First-principles data

When Zr3TiO8 (I-42m) is calculated with rigid-ion Morse (force field), the volume is 11 Å³ per atom.